Formula, Case, Theory, Remark, "E(+1/0) − EV, with EV of amorphous ZrO₂ [eV]", E_CBM(a-ZrO₂) − ε(+1/0) [eV], "E(+1/0) − EV, with EV of amorphous Al₂O₃ [eV]", E_CBM(a-Al₂O₃) − ε(+1/0) [eV]
oxygen vacancy near the a-ZrO₂/a-Al₂O₃ interface, "5.7 Å into the amorphous ZrO2 from interface 1, at a site bonded to 3 Zr", HSE06, one site in one model; the glass itself may hold the carrier; this method missed its lab check, 4.47, 0.60, 4.49, 0.95